With r2SCAN with HSE06's shift, we obtain for amorphous Hf<sub>0.44</sub>Zr<sub>0.31</sub>Al<sub>0.25</sub>O<sub>x</sub>N<sub>y</sub> (N/(N+O) = 0.28) (remark: a learned potential made the glass) a calculated E<sub>g</sub> (Tauc) of 3.60 eV and an index of refraction (n) for 633 nm light of 2.257. With r2SCAN with HSE06's shift, we obtain for amorphous Hf<sub>0.31</sub>Zr<sub>0.29</sub>La<sub>0.21</sub>Ti<sub>0.19</sub>O<sub>1.895</sub> (remark: a learned potential made the glass) a calculated E<sub>g</sub> (Tauc) of 4.56 eV and an index of refraction (n) for 633 nm light of 2.153. With r2SCAN with HSE06's shift, we obtain for amorphous Hf55Nb45 oxide (remark: a learned potential made the glass) a calculated E<sub>g</sub> (Tauc) of 4.26 eV and an index of refraction (n) for 633 nm light of 2.160. With r2SCAN with HSE06's shift, we obtain for amorphous Al<sub>0.54</sub>Ba<sub>0.25</sub>Si<sub>0.16</sub>Sr<sub>0.05</sub>O<sub>1.43</sub> (remark: a learned potential made the glass) a calculated E<sub>g</sub> (Tauc) of 5.66 eV and an index of refraction (n) for 633 nm light of 1.682. With r2SCAN with HSE06's shift, we obtain for amorphous Ta50Ti20Te30 oxide (remark: a learned potential made the glass) a calculated E<sub>g</sub> (Tauc) of 3.91 eV and an index of refraction (n) for 633 nm light of 2.176. With r2SCAN with HSE06's shift, we obtain for amorphous Ge<sub>43</sub>In<sub>12</sub>Se<sub>23</sub>Te<sub>22</sub> (remark: a learned potential made the glass; this method failed a lab check: Tauc gap, between like materials) a calculated E<sub>g</sub> (Tauc) of 0.334 eV. With r2SCAN with HSE06's shift, we obtain for amorphous Ta<sub>0.77</sub>Ge<sub>0.23</sub>O<sub>2.385</sub> (remark: a learned potential made the glass) a calculated E<sub>g</sub> (Tauc) of 4.72 eV and an index of refraction (n) for 633 nm light of 2.016. Calculations on amorphous Si<sub>0.91</sub>Al<sub>0.09</sub>O<sub>x</sub>N<sub>y</sub> (N/(N+O) = 0.45) with r2SCAN with HSE06's shift (remark: a learned potential made the glass) yield a calculated E<sub>g</sub> (Tauc) of 4.94 eV and an index of refraction (n) for 633 nm light of 1.730.